According to PBE0-D3(BJ), the gas-phase reaction GeMe(OMe)3 → GeMe(OMe)2 + OMe has a d(Ge-O) to the leaving ligand in the reactant of 1.771 angstrom, a Wiberg-Mayer bond order to the leaving group (total) of 0.75, a relaxed force constant of the cleaved bond, before cleavage of 373 N/m, a net Bader charge on the leaving group in the reactant of -0.65 e and a D$_e$ to unrelaxed fragments of 391 kJ/mol. At the PBE0-D3(BJ) level, the gas-phase reaction GeMe(OH)3 → GeMe(OH)2 + OH shows a d(Ge-O) to the leaving ligand in the reactant of 1.769 angstrom, a Wiberg-Mayer bond order to the leaving group (total) of 0.78, a relaxed force constant of the cleaved bond, before cleavage of 374 N/m, a net Bader charge on the leaving group in the reactant of -0.65 e and a D$_e$ to unrelaxed fragments of 452 kJ/mol. According to PBE0-D3(BJ), the gas-phase reaction GeCl2(OMe2) → GeCl2 + Me2O has a d(Ge-O) to the leaving ligand in the reactant of 2.210 angstrom, a Wiberg-Mayer bond order to the leaving group (total) of 0.33, a relaxed force constant of the cleaved bond, before cleavage of 45 N/m, a net Bader charge on the leaving group in the reactant of 0.06 e and a D$_e$ to unrelaxed fragments of 75 kJ/mol. At the PBE0-D3(BJ) level, the gas-phase reaction GeCl3(OiPr) → GeCl3 + OiPr shows a d(Ge-O) to the leaving ligand in the reactant of 1.731 angstrom, a Wiberg-Mayer bond order to the leaving group (total) of 0.82, a relaxed force constant of the cleaved bond, before cleavage of 446 N/m, a net Bader charge on the leaving group in the reactant of -0.56 e and a D$_e$ to unrelaxed fragments of 364 kJ/mol.